Relaxed structures from a DFT study of Al at the coincidence interface of Ir(111) with Ti(0001)

They can include metastable forms and reference structures, such as a clean host or a free molecule. Learned potentials proposed many of the starting structures, and made any amorphous part.

A periodic cell (AlIr95Ti52), relaxed in r2SCAN with the first 29 atoms held:
148
Lattice="10.8748 0 0 -5.4374 9.4178 0 -5.4374 3.1393 22.3239" pbc="T T T"
Ti -0.002 6.284 19.04
Ti -1.006 3.312 19.089
Ti 2.098 4.224 19.104
Ti -5.723 4.814 19.077
Ti -2.835 5.494 19.104
Ti 3.073 6.9 19.089
Ti -4.778 7.693 19.085
Ti -2.073 8.639 19.089
Ti 0.731 9.132 19.104
Ti -7.268 9.715 19.085
Ti -4.272 10.86 19.085
Ti -1.306 11.481 19.077
Ti -9.289 11.973 19.077
Ir 2.733 3.051 21.202
Ir 5.435 3.144 21.175
Ir -2.685 3.217 21.197
Ir 0.084 3.154 21.236
Ir -4.169 5.532 21.202
Ir -1.327 5.504 21.198
Ir 1.336 5.526 21.198
Ir 3.996 5.493 21.197
Ir -2.755 7.774 21.236
Ir -0.015 7.821 21.198
Ir 2.666 7.923 21.236
Ir -1.316 10.141 21.197
Ir 1.43 10.268 21.202
Ir -5.53 7.881 21.323
Ir -4.059 10.115 21.323
Ir -6.73 10.272 21.323
Ir -0.02 1.567 1.169
Ir 2.698 1.582 1.169
Ir 5.458 1.575 1.169
Ir 8.158 1.558 1.17
Ir -1.404 3.923 1.195
Ir 1.317 3.917 1.194
Ir 4.064 3.912 1.171
Ir 6.785 3.95 1.169
Ir -2.714 6.328 1.2
Ir -0.002 6.287 1.229
Ir 2.746 6.255 1.196
Ir 5.45 6.298 1.171
Ir 1.391 8.612 1.194
Ir 4.095 8.63 1.172
Ir -4.079 8.66 1.17
Ir -1.348 8.68 1.196
Ir 1.353 0.801 3.382
Ir 4.082 0.808 3.39
Ir 6.798 0.789 3.394
Ir 9.51 0.786 3.387
Ir -0.018 3.138 3.389
Ir 2.715 3.147 3.397
Ir 5.438 3.146 3.393
Ir 8.142 3.138 3.393
Ir -1.368 5.503 3.399
Ir 1.364 5.493 3.398
Ir 4.086 5.493 3.391
Ir 6.796 5.505 3.396
Ir 2.733 7.844 3.393
Ir -2.718 7.876 3.394
Ir 0.008 7.863 3.401
Ir 5.442 7.857 3.386
Ir -1.358 2.368 5.606
Ir 1.358 2.35 5.605
Ir 4.08 2.355 5.611
Ir 6.801 2.37 5.612
Ir -2.733 4.732 5.601
Ir -0.018 4.719 5.58
Ir 2.715 4.696 5.609
Ir 5.438 4.723 5.596
Ir -4.091 7.08 5.604
Ir -1.366 7.082 5.597
Ir 1.368 7.069 5.601
Ir 4.075 7.067 5.607
Ir -5.438 9.428 5.605
Ir -2.718 9.419 5.582
Ir 0.017 9.434 5.608
Ir 2.733 9.433 5.607
Ir -0.021 1.584 7.834
Ir 2.735 1.561 7.81
Ir 5.458 1.588 7.828
Ir 8.158 1.597 7.833
Ir 1.328 3.903 7.803
Ir 4.097 3.916 7.818
Ir 6.781 3.948 7.824
Ir -1.393 3.965 7.801
Ir 2.708 6.238 7.807
Ir -2.751 6.319 7.809
Ir -0.008 6.292 7.765
Ir 5.42 6.273 7.828
Ir 4.092 8.62 7.839
Ir -4.063 8.661 7.82
Ir -1.322 8.662 7.804
Ir 1.403 8.652 7.805
Al 2.668 3.072 9.869
Ir 1.278 5.465 9.997
Ir -1.382 5.597 10.007
Ir 0.09 7.841 10.011
Ir -0.09 3.148 10.088
Ir 5.471 3.132 10.14
Ir -2.735 3.246 10.145
Ir -4.148 5.556 10.132
Ir 2.785 7.761 10.089
Ir -5.406 7.91 10.135
Ir -2.684 7.954 10.075
Ir -6.763 10.189 10.137
Ir -1.272 10.194 10.142
Ir 1.446 10.222 10.127
Ir 3.96 5.374 10.162
Ir -4.1 10.216 10.153
Ti -2.106 2.047 12.234
Ti -1.159 4.828 12.244
Ti 4.702 6.558 12.211
Ti -3.36 7.039 12.214
Ti 2.357 8.779 12.229
Ti -2.631 10.155 12.248
Ti 0.957 2.913 12.26
Ti 3.884 3.699 12.251
Ti -4.135 4.206 12.272
Ti 1.847 5.934 12.259
Ti -0.655 7.965 12.256
Ti -5.46 9.395 12.313
Ti 0.285 10.85 12.251
Ti -3.77 2.582 14.505
Ti -0.856 3.306 14.54
Ti 2.095 4.119 14.488
Ti 5.044 4.856 14.508
Ti -2.875 5.531 14.495
Ti 0.002 6.252 14.47
Ti 3.006 7.026 14.527
Ti -2.149 8.473 14.535
Ti 0.799 9.122 14.503
Ti -1.299 11.36 14.497
Ti -4.968 7.715 14.555
Ti -7.138 9.843 14.562
Ti -4.234 10.639 14.571
Ti 0.846 2.977 16.801
Ti 3.759 3.672 16.829
Ti -4.133 4.321 16.824
Ti -1.232 5.038 16.78
Ti 1.693 5.83 16.768
Ti -6.235 6.554 16.83
Ti -3.295 7.198 16.798
Ti -0.464 7.954 16.774
Ti 2.436 8.662 16.8
Ti -2.554 10.16 16.827
Ti 0.367 10.833 16.827
Ti -7.523 11.539 16.83
Ti -5.443 9.41 16.87

A periodic cell (AlIr96Ti52), relaxed in r2SCAN with the first 29 atoms held:
149
Lattice="10.8748 0 0 -5.4374 9.4178 0 -5.4374 3.1393 22.3239" pbc="T T T"
Ti -0.002 6.284 19.04
Ti -1.006 3.312 19.089
Ti 2.098 4.224 19.104
Ti -5.723 4.814 19.077
Ti -2.835 5.494 19.104
Ti 3.073 6.9 19.089
Ti -4.778 7.693 19.085
Ti -2.073 8.639 19.089
Ti 0.731 9.132 19.104
Ti -7.268 9.715 19.085
Ti -4.272 10.86 19.085
Ti -1.306 11.481 19.077
Ti -9.289 11.973 19.077
Ir 2.733 3.051 21.202
Ir 5.435 3.144 21.175
Ir -2.685 3.217 21.197
Ir 0.084 3.154 21.236
Ir -4.169 5.532 21.202
Ir -1.327 5.504 21.198
Ir 1.336 5.526 21.198
Ir 3.996 5.493 21.197
Ir -2.755 7.774 21.236
Ir -0.015 7.821 21.198
Ir 2.666 7.923 21.236
Ir -1.316 10.141 21.197
Ir 1.43 10.268 21.202
Ir -5.53 7.881 21.323
Ir -4.059 10.115 21.323
Ir -6.73 10.272 21.323
Ir -0.022 1.567 1.168
Ir 2.696 1.583 1.166
Ir 5.454 1.575 1.167
Ir 8.156 1.557 1.169
Ir -1.405 3.923 1.192
Ir 1.315 3.917 1.192
Ir 4.064 3.913 1.173
Ir 6.783 3.951 1.166
Ir -2.716 6.327 1.191
Ir -0.005 6.285 1.228
Ir 2.743 6.254 1.196
Ir 5.447 6.297 1.169
Ir 1.389 8.611 1.192
Ir 4.092 8.629 1.171
Ir -4.082 8.659 1.168
Ir -1.351 8.678 1.194
Ir 1.351 0.798 3.377
Ir 4.075 0.807 3.384
Ir 6.793 0.786 3.386
Ir 9.505 0.787 3.387
Ir -0.025 3.141 3.384
Ir 2.707 3.144 3.389
Ir 5.433 3.144 3.392
Ir 8.136 3.143 3.383
Ir -1.375 5.503 3.401
Ir 1.355 5.493 3.4
Ir 4.085 5.491 3.39
Ir 6.795 5.504 3.387
Ir 2.725 7.844 3.388
Ir -2.719 7.876 3.391
Ir 0 7.862 3.401
Ir 5.442 7.855 3.382
Ir -1.367 2.367 5.593
Ir 1.359 2.359 5.581
Ir 4.078 2.364 5.602
Ir 6.789 2.374 5.592
Ir -2.738 4.727 5.608
Ir -0.014 4.709 5.596
Ir 2.712 4.706 5.601
Ir 5.426 4.716 5.608
Ir -4.098 7.08 5.6
Ir -1.373 7.08 5.597
Ir 1.357 7.073 5.597
Ir 4.07 7.053 5.583
Ir -5.448 9.426 5.59
Ir -2.726 9.431 5.599
Ir 0.008 9.439 5.603
Ir 2.728 9.433 5.6
Ir -0.011 1.582 7.803
Ir 2.74 1.58 7.805
Ir 5.451 1.598 7.819
Ir 8.158 1.599 7.817
Ir 1.339 3.893 7.799
Ir 4.067 3.922 7.829
Ir 6.779 3.934 7.827
Ir -1.396 3.958 7.808
Ir -2.755 6.32 7.807
Ir -0.012 6.29 7.78
Ir 2.697 6.259 7.803
Ir 5.418 6.275 7.822
Ir 4.084 8.617 7.814
Ir -4.087 8.663 7.825
Ir -1.332 8.658 7.801
Ir 1.387 8.661 7.792
Al -6.766 10.092 9.918
Ir 1.265 5.422 10.013
Ir -1.407 5.6 10.033
Ir 0.055 7.844 9.998
Ir 2.703 7.784 10.035
Ir -0.099 3.124 10.083
Ir 2.673 3.082 10.131
Ir -4.13 5.493 10.119
Ir 4.001 5.456 10.106
Ir -5.414 7.827 10.101
Ir -2.716 7.948 10.074
Ir -4.095 10.24 10.059
Ir -1.289 10.186 10.128
Ir 1.419 10.239 10.085
Ir 5.439 3.147 10.15
Ir -2.725 3.21 10.153
Ti 1.622 8.731 12.125
Ti -2.107 1.936 12.229
Ti 1.009 2.953 12.243
Ti -1.123 4.728 12.226
Ti 1.985 5.947 12.194
Ti 5.023 6.258 12.223
Ti -3.187 6.827 12.172
Ti -0.863 7.997 12.229
Ti 3.859 3.718 12.278
Ti -4.018 4.095 12.328
Ti -4.758 9.289 12.26
Ti -2.448 10.401 12.305
Ti 0.243 10.995 12.3
Ir 3.912 8.439 12.422
Ti 0.022 6.309 14.421
Ti -3.696 2.52 14.535
Ti -0.868 3.31 14.534
Ti 2.078 4.187 14.498
Ti -2.857 5.569 14.521
Ti 3.02 7.019 14.497
Ti -7.08 9.841 14.537
Ti 5.092 4.779 14.551
Ti -4.97 7.664 14.559
Ti -2.266 8.499 14.551
Ti 0.626 9.207 14.582
Ti -4.169 10.743 14.624
Ti -1.276 11.448 14.602
Ti 0.847 2.993 16.812
Ti 3.73 3.697 16.846
Ti -4.11 4.3 16.821
Ti -1.204 5.048 16.767
Ti 1.664 5.862 16.765
Ti -6.249 6.55 16.823
Ti -3.317 7.188 16.814
Ti -0.503 7.926 16.77
Ti 2.446 8.665 16.762
Ti -5.425 9.385 16.838
Ti -2.525 10.144 16.841
Ti -7.49 11.526 16.84
Ti 0.382 10.861 16.856

A periodic cell (Ir96Ti52), relaxed in r2SCAN with the first 29 atoms held:
148
Lattice="10.8748 0 0 -5.4374 9.4178 0 -5.4374 3.1393 22.3239" pbc="T T T"
Ti -0.002 6.284 19.04
Ti -1.006 3.312 19.089
Ti 2.098 4.224 19.104
Ti -5.723 4.814 19.077
Ti -2.835 5.494 19.104
Ti 3.073 6.9 19.089
Ti -4.778 7.693 19.085
Ti -2.073 8.639 19.089
Ti 0.731 9.132 19.104
Ti -7.268 9.715 19.085
Ti -4.272 10.86 19.085
Ti -1.306 11.481 19.077
Ti -9.289 11.973 19.077
Ir 2.733 3.051 21.202
Ir 5.435 3.144 21.175
Ir -2.685 3.217 21.197
Ir 0.084 3.154 21.236
Ir -4.169 5.532 21.202
Ir -1.327 5.504 21.198
Ir 1.336 5.526 21.198
Ir 3.996 5.493 21.197
Ir -2.755 7.774 21.236
Ir -0.015 7.821 21.198
Ir 2.666 7.923 21.236
Ir -1.316 10.141 21.197
Ir 1.43 10.268 21.202
Ir -5.53 7.881 21.323
Ir -4.059 10.115 21.323
Ir -6.73 10.272 21.323
Ir -0.058 1.566 1.17
Ir 2.66 1.581 1.17
Ir 5.423 1.574 1.169
Ir 8.122 1.557 1.17
Ir -1.435 3.923 1.193
Ir 1.283 3.915 1.194
Ir 4.034 3.912 1.182
Ir 6.754 3.951 1.167
Ir -2.747 6.327 1.194
Ir -0.035 6.283 1.229
Ir 2.711 6.252 1.203
Ir 5.417 6.297 1.174
Ir 1.356 8.609 1.193
Ir 4.059 8.627 1.175
Ir -4.117 8.658 1.173
Ir -1.386 8.677 1.197
Ir 1.293 0.8 3.385
Ir 4.022 0.807 3.388
Ir 6.743 0.784 3.39
Ir 9.452 0.785 3.392
Ir -0.078 3.138 3.389
Ir 2.656 3.144 3.389
Ir 5.381 3.145 3.393
Ir 8.088 3.14 3.389
Ir -1.424 5.498 3.401
Ir 1.304 5.489 3.409
Ir 4.036 5.486 3.396
Ir 6.745 5.505 3.395
Ir 2.673 7.841 3.395
Ir -2.775 7.874 3.395
Ir -0.053 7.859 3.402
Ir 5.384 7.855 3.392
Ir -1.439 2.357 5.61
Ir 1.296 2.368 5.586
Ir 4.016 2.365 5.611
Ir 6.718 2.376 5.584
Ir -2.801 4.719 5.612
Ir -0.081 4.7 5.608
Ir 2.645 4.704 5.618
Ir 5.36 4.718 5.618
Ir 3.996 7.048 5.589
Ir -4.172 7.084 5.605
Ir -1.446 7.078 5.594
Ir 1.285 7.058 5.605
Ir -5.528 9.43 5.609
Ir -2.808 9.439 5.596
Ir -0.063 9.433 5.603
Ir 2.646 9.421 5.608
Ir -0.115 1.584 7.848
Ir 2.648 1.594 7.816
Ir 5.391 1.594 7.813
Ir -1.489 3.933 7.828
Ir 1.26 3.911 7.83
Ir 3.996 3.931 7.84
Ir 6.702 3.947 7.839
Ir -2.85 6.315 7.8
Ir -0.12 6.263 7.78
Ir 2.616 6.264 7.84
Ir 5.33 6.288 7.826
Ir 1.264 8.614 7.799
Ir -4.198 8.661 7.818
Ir -1.461 8.668 7.775
Ir 8.068 1.582 7.854
Ir 3.967 8.636 7.861
Ir -1.536 5.54 10.039
Ir -0.17 7.824 9.955
Ir -2.846 7.965 10.047
Ti -6.903 10.132 9.968
Ir -1.393 10.208 10.032
Ir -0.161 3.139 10.098
Ir 2.601 3.099 10.149
Ir 5.383 3.157 10.129
Ir 1.137 5.446 10.107
Ir 3.926 5.461 10.135
Ir 2.519 7.77 10.06
Ir -5.598 7.878 10.113
Ir 1.299 10.131 10.077
Ir -4.204 10.255 10.099
Ir -2.799 3.115 10.237
Ir -4.214 5.563 10.153
Ti 1.083 2.811 12.245
Ti 3.996 3.612 12.246
Ti -0.832 4.923 12.238
Ti 2.14 5.782 12.244
Ti 5.002 6.435 12.222
Ti -2.912 6.968 12.203
Ti 0.499 8.107 12.184
Ti -4.948 9.257 12.242
Ti -2.298 10.142 12.237
Ti 0.578 10.987 12.235
Ti -3.933 4.248 12.279
Ti -1.914 2.111 12.372
Ir 3.426 8.611 12.44
Ti -0.62 3.363 14.547
Ti 2.276 4.082 14.51
Ti 5.186 4.826 14.496
Ti -2.716 5.507 14.52
Ti 0.201 6.276 14.499
Ti 3.118 7.089 14.504
Ti -4.718 7.71 14.491
Ti -1.818 8.448 14.463
Ti 1.213 9.267 14.477
Ti -1.065 11.333 14.534
Ti -3.633 2.678 14.611
Ti -6.839 9.847 14.582
Ti -3.975 10.629 14.558
Ti -0.326 7.987 16.73
Ti 0.942 2.948 16.808
Ti 3.862 3.656 16.828
Ti -4.066 4.352 16.845
Ti -1.14 5.027 16.782
Ti 1.804 5.805 16.765
Ti -6.131 6.561 16.809
Ti -3.155 7.222 16.774
Ti 2.52 8.691 16.795
Ti -2.448 10.129 16.821
Ti 0.453 10.804 16.844
Ti -7.417 11.538 16.827
Ti -5.324 9.403 16.87

A periodic cell (AlIr96Ti52), relaxed in r2SCAN with the first 29 atoms held:
149
Lattice="10.8748 0 0 -5.4374 9.4178 0 -5.4374 3.1393 22.3239" pbc="T T T"
Ti -0.002 6.284 19.04
Ti -1.006 3.312 19.089
Ti 2.098 4.224 19.104
Ti -5.723 4.814 19.077
Ti -2.835 5.494 19.104
Ti 3.073 6.9 19.089
Ti -4.778 7.693 19.085
Ti -2.073 8.639 19.089
Ti 0.731 9.132 19.104
Ti -7.268 9.715 19.085
Ti -4.272 10.86 19.085
Ti -1.306 11.481 19.077
Ti -9.289 11.973 19.077
Ir 2.733 3.051 21.202
Ir 5.435 3.144 21.175
Ir -2.685 3.217 21.197
Ir 0.084 3.154 21.236
Ir -4.169 5.532 21.202
Ir -1.327 5.504 21.198
Ir 1.336 5.526 21.198
Ir 3.996 5.493 21.197
Ir -2.755 7.774 21.236
Ir -0.015 7.821 21.198
Ir 2.666 7.923 21.236
Ir -1.316 10.141 21.197
Ir 1.43 10.268 21.202
Ir -5.53 7.881 21.323
Ir -4.059 10.115 21.323
Ir -6.73 10.272 21.323
Ir -0.005 1.578 1.168
Ir 2.714 1.592 1.167
Ir 5.474 1.584 1.167
Ir 8.173 1.568 1.171
Ir -1.389 3.932 1.194
Ir 1.331 3.928 1.192
Ir 4.081 3.922 1.168
Ir 6.801 3.958 1.167
Ir -2.697 6.337 1.196
Ir 0.013 6.296 1.228
Ir 2.763 6.267 1.194
Ir 5.468 6.31 1.164
Ir 1.407 8.622 1.194
Ir 4.112 8.641 1.17
Ir -4.061 8.67 1.164
Ir -1.33 8.688 1.194
Ir 1.381 0.816 3.375
Ir 4.108 0.824 3.383
Ir 6.825 0.806 3.392
Ir 9.537 0.804 3.387
Ir 0.006 3.157 3.385
Ir 2.74 3.165 3.389
Ir 5.464 3.162 3.388
Ir 8.167 3.154 3.395
Ir -1.344 5.521 3.4
Ir 1.391 5.513 3.392
Ir 4.117 5.512 3.382
Ir 6.824 5.523 3.396
Ir -2.691 7.89 3.388
Ir 0.034 7.88 3.402
Ir 2.762 7.861 3.395
Ir 5.472 7.872 3.375
Ir -1.323 2.391 5.605
Ir 1.396 2.378 5.592
Ir 4.114 2.374 5.599
Ir 6.832 2.39 5.615
Ir -2.695 4.75 5.611
Ir 0.015 4.75 5.571
Ir 2.76 4.726 5.594
Ir 5.481 4.743 5.588
Ir -4.042 7.094 5.609
Ir -1.329 7.098 5.601
Ir 1.411 7.095 5.599
Ir 4.131 7.093 5.598
Ir -5.392 9.45 5.593
Ir -2.682 9.432 5.572
Ir 0.049 9.454 5.607
Ir 2.775 9.455 5.596
Ir 0.027 1.612 7.82
Ir 2.763 1.572 7.789
Ir 5.493 1.607 7.819
Ir 8.208 1.614 7.827
Ir 4.142 3.941 7.799
Ir -1.345 3.977 7.798
Ir 1.381 3.954 7.76
Ir 6.823 3.965 7.839
Ir 0.057 6.336 7.771
Ir 2.785 6.289 7.791
Ir 5.479 6.287 7.836
Ir -4.022 8.67 7.813
Ir -1.288 8.686 7.804
Ir 1.459 8.686 7.793
Ir 4.15 8.664 7.838
Ir -2.677 6.325 7.856
Al 2.678 3.111 9.766
Ir 1.392 5.555 9.944
Ir 0.016 3.226 9.999
Ir 0.137 7.917 10.007
Ir 5.469 3.143 10.136
Ir -2.712 3.252 10.111
Ir 4.025 5.414 10.148
Ir -1.296 5.625 10.086
Ir 2.86 7.832 10.084
Ir -5.333 7.912 10.091
Ir -2.654 7.962 10.081
Ir 1.451 10.278 10.11
Ir -4.073 5.56 10.208
Ir -1.3 10.235 10.159
Ir -6.71 10.277 10.184
Ir -4.048 10.253 10.179
Ti 3.663 3.561 12.206
Ti -0.693 7.667 12.187
Ti 2.2 8.818 12.182
Ti -2.399 1.932 12.252
Ti 0.498 2.29 12.264
Ti 6.365 4.118 12.335
Ti -1.968 4.684 12.275
Ir 0.4 4.771 12.253
Ti 2.247 6.182 12.275
Ti 4.827 6.45 12.266
Ti -3.444 7.102 12.285
Ti -5.707 9.148 12.321
Ti -2.668 9.942 12.305
Ti 0.112 10.748 12.27
Ti 1.91 4.006 14.389
Ti -0.095 6.153 14.446
Ti 7.028 2.53 14.532
Ti -0.977 3.255 14.513
Ti 4.734 4.769 14.514
Ti 0.703 9.049 14.479
Ti -1.403 11.364 14.519
Ti -3.157 5.505 14.58
Ti 3.021 7.114 14.63
Ti -5.007 7.66 14.62
Ti -2.114 8.362 14.552
Ti -7.219 9.902 14.572
Ti -4.291 10.491 14.606
Ti 1.655 5.762 16.709
Ti 0.796 2.962 16.778
Ti 3.656 3.651 16.84
Ti -4.241 4.277 16.823
Ti -1.283 5.001 16.75
Ti -3.306 7.2 16.835
Ti -0.467 7.909 16.782
Ti 2.384 8.684 16.805
Ti -2.597 10.115 16.832
Ti 0.318 10.785 16.825
Ti -7.554 11.541 16.85
Ti -6.228 6.501 16.855
Ti -5.521 9.379 16.873

A periodic cell (Ir96Ti52), relaxed in r2SCAN with the first 29 atoms held:
148
Lattice="10.8748 0 0 -5.4374 9.4178 0 -5.4374 3.1393 22.3239" pbc="T T T"
Ti -0.002 6.284 19.04
Ti -1.006 3.312 19.089
Ti 2.098 4.224 19.104
Ti -5.723 4.814 19.077
Ti -2.835 5.494 19.104
Ti 3.073 6.9 19.089
Ti -4.778 7.693 19.085
Ti -2.073 8.639 19.089
Ti 0.731 9.132 19.104
Ti -7.268 9.715 19.085
Ti -4.272 10.86 19.085
Ti -1.306 11.481 19.077
Ti -9.289 11.973 19.077
Ir 2.733 3.051 21.202
Ir 5.435 3.144 21.175
Ir -2.685 3.217 21.197
Ir 0.084 3.154 21.236
Ir -4.169 5.532 21.202
Ir -1.327 5.504 21.198
Ir 1.336 5.526 21.198
Ir 3.996 5.493 21.197
Ir -2.755 7.774 21.236
Ir -0.015 7.821 21.198
Ir 2.666 7.923 21.236
Ir -1.316 10.141 21.197
Ir 1.43 10.268 21.202
Ir -5.53 7.881 21.323
Ir -4.059 10.115 21.323
Ir -6.73 10.272 21.323
Ir -0.002 1.589 1.173
Ir 2.718 1.603 1.17
Ir 5.475 1.592 1.167
Ir 8.175 1.578 1.172
Ir -1.387 3.94 1.198
Ir 1.335 3.936 1.196
Ir 4.082 3.931 1.171
Ir 6.8 3.965 1.17
Ir -2.695 6.345 1.206
Ir 0.017 6.305 1.23
Ir 2.765 6.277 1.196
Ir 5.468 6.319 1.171
Ir 1.41 8.632 1.194
Ir -4.059 8.682 1.169
Ir -1.328 8.697 1.194
Ir 4.114 8.652 1.173
Ir 1.385 0.834 3.385
Ir 4.109 0.838 3.39
Ir 6.826 0.82 3.396
Ir 9.543 0.819 3.393
Ir 0.012 3.172 3.394
Ir 2.743 3.178 3.4
Ir 5.466 3.175 3.394
Ir 8.171 3.168 3.397
Ir -1.34 5.536 3.402
Ir 1.394 5.526 3.4
Ir 4.12 5.525 3.388
Ir 6.83 5.537 3.396
Ir -2.685 7.907 3.387
Ir 0.036 7.894 3.401
Ir 2.766 7.877 3.395
Ir 5.477 7.89 3.384
Ir -1.317 2.415 5.612
Ir 1.401 2.409 5.621
Ir 4.114 2.392 5.614
Ir 6.833 2.406 5.615
Ir 2.761 4.746 5.603
Ir -2.692 4.768 5.609
Ir 0.022 4.768 5.583
Ir 5.484 4.759 5.585
Ir -4.038 7.116 5.605
Ir -1.319 7.116 5.611
Ir 1.413 7.114 5.597
Ir 4.129 7.11 5.602
Ir -5.388 9.478 5.609
Ir -2.68 9.453 5.581
Ir 0.046 9.471 5.608
Ir 2.776 9.475 5.6
Ir 2.768 1.624 7.847
Ir 5.504 1.628 7.839
Ir 8.206 1.646 7.833
Ir 0.025 1.658 7.844
Ir 4.135 3.938 7.826
Ir -1.338 4.011 7.802
Ir 6.834 3.977 7.839
Ir 2.784 6.317 7.797
Ir 5.487 6.305 7.811
Ir -2.685 6.354 7.83
Ir 0.072 6.352 7.8
Ir -4.019 8.702 7.819
Ir -1.286 8.713 7.808
Ir 1.45 8.712 7.791
Ir 4.158 8.705 7.822
Ir 1.405 3.992 7.85
Ti 2.692 3.165 9.917
Ir 4.098 5.492 10.028
Ir 1.453 5.621 10.032
Ir -1.282 5.678 10.032
Ir 0.14 7.938 10.032
Ir 2.875 7.867 10.025
Ir -2.682 3.278 10.15
Ir 0.027 3.282 10.052
Ir -5.343 7.915 10.11
Ir -2.65 7.975 10.11
Ir -4.038 10.27 10.133
Ir -1.286 10.25 10.145
Ir 1.489 10.277 10.132
Ir 5.469 3.177 10.166
Ir -4.062 5.591 10.155
Ir -6.696 10.3 10.173
Ti -1.451 4.694 12.206
Ti 4.462 6.46 12.209
Ti -0.772 7.777 12.229
Ti 2.071 8.514 12.174
Ti 0.187 10.78 12.227
Ti -2.327 1.899 12.256
Ti 0.639 2.53 12.265
Ti 3.776 3.647 12.29
Ti -4.277 4.178 12.275
Ti -3.53 7.045 12.251
Ti -5.642 9.193 12.262
Ti -2.689 10.068 12.273
Ir 1.052 5.085 12.57
Ti 2.753 6.751 14.438
Ti 6.998 2.53 14.504
Ti -0.938 3.248 14.503
Ti 2.004 3.937 14.525
Ti 4.963 4.76 14.531
Ti -2.988 5.46 14.515
Ti -0.062 6.191 14.526
Ti -2.248 8.368 14.539
Ti 0.656 9.114 14.496
Ti -7.246 9.682 14.514
Ti -1.372 11.279 14.517
Ti -5.146 7.598 14.553
Ti -4.373 10.441 14.578
Ti 2.372 8.548 16.744
Ti 0.78 2.903 16.811
Ti 3.716 3.617 16.848
Ti -4.186 4.278 16.833
Ti -1.307 4.972 16.781
Ti 1.646 5.748 16.772
Ti -6.34 6.514 16.812
Ti -3.369 7.149 16.796
Ti -0.535 7.932 16.776
Ti -2.61 10.124 16.82
Ti 0.329 10.797 16.832
Ti -7.575 11.472 16.806
Ti -5.494 9.348 16.877

A slab (AlIr95Ti52, net moment 14.1 μB), relaxed in r2SCAN with the first 29 atoms held:
148
Lattice="10.8748 0 0 -5.4374 9.4178 0 0 0 33.02" pbc="T T F"
Ti -0.003 6.283 13.247
Ti 9.043 0.296 13.292
Ti 1.164 1.442 13.292
Ti 4.13 2.063 13.284
Ti 7.022 2.554 13.284
Ti -1.007 3.311 13.296
Ti 2.098 4.223 13.311
Ti 5.151 4.813 13.284
Ti -2.836 5.494 13.311
Ti 3.072 6.899 13.296
Ti 6.096 7.692 13.292
Ti -2.074 8.638 13.296
Ti 0.731 9.131 13.311
Ir 4.12 0.722 15.404
Ir 6.867 0.849 15.409
Ir 2.732 3.05 15.409
Ir 5.435 3.143 15.382
Ir 0.083 3.153 15.443
Ir 8.189 3.216 15.404
Ir -1.328 5.503 15.405
Ir 1.335 5.525 15.405
Ir 3.995 5.492 15.404
Ir 6.705 5.531 15.409
Ir -2.756 7.773 15.443
Ir -0.016 7.82 15.405
Ir 2.665 7.922 15.443
Ir 1.378 0.697 15.53
Ir 9.582 0.853 15.53
Ir 5.344 7.88 15.53
Ti 0 0.01 6.511
Ti 2.906 0.753 6.529
Ti 5.84 1.459 6.531
Ti 8.778 2.156 6.529
Ti 0.829 2.908 6.497
Ti 3.772 3.646 6.531
Ti 6.701 4.344 6.531
Ti -1.254 5.074 6.499
Ti 1.68 5.811 6.499
Ti 4.627 6.539 6.53
Ti -3.343 7.262 6.496
Ti -0.425 7.983 6.5
Ti 2.515 8.697 6.497
Ti 0 6.287 8.648
Ti 9.208 0.451 8.679
Ti 1.216 1.232 8.679
Ti 4.169 1.943 8.685
Ti 7.114 2.653 8.685
Ti -0.851 3.39 8.659
Ti 2.066 4.108 8.656
Ti 5.028 4.847 8.685
Ti -2.922 5.589 8.656
Ti 2.933 7 8.659
Ti 5.888 7.762 8.679
Ti -2.086 8.472 8.658
Ti 0.855 9.167 8.656
Ti 2.874 0.749 11.038
Ti 5.812 1.423 11.047
Ti 8.79 2.124 11.037
Ti 0.837 2.976 11.012
Ti 3.756 3.679 11.046
Ti 6.738 4.333 11.046
Ti -1.243 5.042 10.996
Ti 1.694 5.831 10.996
Ti 4.641 6.561 11.038
Ti -3.287 7.211 11.013
Ti -0.458 7.98 10.996
Ti 2.441 8.666 11.013
Ti -0.002 0.006 11.075
Ir 5.451 0.017 17.704
Ir 8.161 0.047 17.727
Ir 1.39 2.331 17.725
Ir 4.094 2.348 17.707
Ir -1.351 2.399 17.729
Ir 6.794 2.379 17.722
Ir 0.018 4.712 17.701
Ir 2.72 4.693 17.703
Ir 5.417 4.703 17.708
Ir 8.134 4.719 17.704
Ir -1.373 7.05 17.699
Ir 1.348 7.087 17.7
Ir 4.036 7.058 17.727
Ir 6.755 7.053 17.727
Ir -2.693 9.392 17.729
Ir -0.002 0.004 17.759
Ir 0.006 1.577 19.934
Ir 2.726 1.559 19.924
Ir 5.442 1.57 19.93
Ir 8.164 1.589 19.936
Ir -1.357 3.944 19.92
Ir 1.359 3.921 19.922
Ir 4.068 3.922 19.918
Ir 6.792 3.94 19.93
Ir -2.725 6.289 19.922
Ir -0.001 6.283 19.919
Ir 2.703 6.277 19.921
Ir 5.417 6.282 19.925
Ir -4.078 8.631 19.941
Ir -1.35 8.625 19.921
Ir 1.364 8.637 19.921
Ir 4.073 8.636 19.934
Ir 4.09 0.794 22.129
Ir 9.502 0.797 22.135
Ir 2.716 3.14 22.148
Ir 5.433 3.144 22.145
Ir 4.077 5.497 22.148
Ir 6.796 5.486 22.131
Ir 1.36 0.786 22.156
Ir 6.796 0.785 22.151
Ir -0.001 3.144 22.152
Ir 8.156 3.147 22.152
Ir -1.362 5.499 22.151
Ir 1.357 5.498 22.152
Ir -2.719 7.851 22.156
Ir -0.004 7.852 22.151
Ir 2.717 7.85 22.153
Ir 5.435 7.85 22.157
Ir 8.161 0.01 24.349
Ir 4.08 2.348 24.347
Ir 9.513 2.352 24.349
Ir 5.443 4.715 24.348
Ir 8.145 4.718 24.349
Ir 5.431 0.009 24.35
Ir 1.36 2.343 24.364
Ir 6.795 2.36 24.368
Ir -0.003 4.713 24.361
Ir 2.72 4.708 24.358
Ir -4.08 7.082 24.372
Ir -1.37 7.074 24.366
Ir 1.358 7.068 24.361
Ir 4.088 7.072 24.364
Ir -5.426 9.415 24.37
Ir -2.73 9.413 24.37
Ir -0.005 1.605 26.531
Ir 2.721 1.602 26.533
Ir 5.421 1.563 26.525
Ir 8.173 1.564 26.525
Ir -1.364 3.927 26.532
Ir 1.356 3.919 26.532
Ir 4.078 3.925 26.531
Ir 6.796 3.949 26.525
Ir -2.694 6.265 26.534
Ir -0.005 6.284 26.533
Ir 2.726 6.285 26.532
Ir 5.412 6.265 26.532
Ir -1.33 8.627 26.533
Ir 1.361 8.638 26.533
Ir 4.047 8.623 26.533
Al -4.079 8.637 26.628
